## ordered Sn0.75Si0.25 (#216)
r2SCAN, Reuss's bound at 300 K results
Reuss bulk modulus KR at 300 K (r2SCAN): 49 GPa

## Ca1 H1 Sb1 Zn1 (#129)
r2SCAN, Reuss's bound at 300 K results
Reuss bulk modulus KR at 300 K (r2SCAN): 40 GPa

## Re2 Ta1 Ti1 (#225)
r2SCAN, Reuss's bound at 300 K results
Reuss bulk modulus KR at 300 K (r2SCAN): 265 GPa

## wurtzite boron monophosphide (#186)
r2SCAN, Reuss's bound at 300 K results
Reuss bulk modulus KR at 300 K (r2SCAN): 165 GPa
experiment: BP (F-43m): bulk modulus = 173 GPa

## 2H-LiNbS2
r2SCAN, Reuss's bound at 300 K results
Reuss bulk modulus KR at 300 K (r2SCAN): 79 GPa

## thorium disulphide (ThS2) (#225)
r2SCAN, Reuss's bound at 300 K results
Reuss bulk modulus KR at 300 K (r2SCAN): 91 GPa
experiment: ThS2 (Pnma): bulk modulus = 195 GPa

## ScCoB2 (Pnma)
r2SCAN, Reuss's bound at 300 K results
Reuss bulk modulus KR at 300 K (r2SCAN): 193.1 GPa

## Be1 F8 Na12 Te3 (#217)
r2SCAN, Reuss's bound at 300 K results
Reuss bulk modulus KR at 300 K (r2SCAN): 32.3 GPa

## Be1 F12 Na24 Te7 (#156)
r2SCAN, Reuss's bound at 300 K results
Reuss bulk modulus KR at 300 K (r2SCAN): 29.9 GPa

## NiSi2P3 (Imm2)
r2SCAN, Reuss's bound at 300 K results
Reuss bulk modulus KR at 300 K (r2SCAN): 112.1 GPa

## B4 C1 Zr3 (#166)
r2SCAN, Reuss's bound at 300 K results
Reuss bulk modulus KR at 300 K (r2SCAN): 228.1 GPa

## Al1 O4 Pa1 (#141)
r2SCAN, Reuss's bound at 300 K results
Reuss bulk modulus KR at 300 K (r2SCAN): 208 GPa

## Ca1 O8 Zn7 (#156)
r2SCAN, Reuss's bound at 300 K results
Reuss bulk modulus KR at 300 K (r2SCAN): 132.3 GPa

## MgAl2S4 (I-4)
r2SCAN, Reuss's bound at 300 K results
Reuss bulk modulus KR at 300 K (r2SCAN): 43 GPa

## Ca2 H6 Rh1 (#225)
r2SCAN, Reuss's bound at 300 K results
Reuss bulk modulus KR at 300 K (r2SCAN): 51.8 GPa

## Al1 Co2 Si1 (#225)
r2SCAN, Reuss's bound at 300 K results
Reuss bulk modulus KR at 300 K (r2SCAN): 210.9 GPa